First-principles data

We ran ωB97X-D3(BJ) on gaseous Mg(SiMe3)2⁻ (doublet, anion of: bis(trimethylsilyl)magnesium) and found that its Hirshfeld charge on Mg is -0.05 e, its Hirshfeld charge on each trimethylsilyl ligand is -0.47 e, its Hirshfeld spin population ρ_spin(Mg) is 0.75 and its Hirshfeld spin population on each trimethylsilyl ligand is 0.13.